Simulation summary

We ran r2SCAN on the (210) surface of Fe2HfAl (Fm-3m) and found that its surface energy is 2.06 J m-2. When Dy₄Hg (R-3m) (elements: metals) is calculated with r2SCAN, the lowest antisite pair formation energy is -1.06 eV. When YV₃O₉ (C222₁) is calculated with r2SCAN, the net spin moment is 0.00 Bohr magnetons per atom. We ran r2SCAN+rVV10 on Ag₂AlBSe₄ (I-4) and found that its ionisation energy of a hydrogen-like donor is 25.9 meV, its effective Bohr radius of a hydrogenic donor is 29.8 Å and its static relative permittivity εr screening a point charge is 9.4. We ran G0W0 with the Wannier-Mott model (from r2SCAN) on β-TaON (P2₁/c) (remark: with the binding by the Wannier-Mott model) and found that its lowest zero-momentum exciton energy EX (G0W0/BSE) is 3.14 eV. When Zr₃Ni₄Ge₄ (Immm) is calculated with r2SCAN, the bulk modulus K is 167 GPa. When La₅Au₂As (Pbam) is calculated with r2SCAN+rVV10, the formation energy is -0.81 eV atom⁻¹. We ran HSE06 on Cu₂CdGeTe₂S₂ (Fmm2) (carriers: holes) and found that its hole mass mh along the lowest-mass direction with the HSE06 hybrid functional is 0.21 m0, its largest principal hole effective mass (HSE06) is 1.99 m0, its assured m*_DOS,h (HSE06) is 0.51 m0, its HSE06 hole complexity factor is 1.2, its assured Nv*K* for holes (HSE06) is 1.2 and its smallest HSE06 direct gap between the top two valence bands near the band edge is 0.22 eV.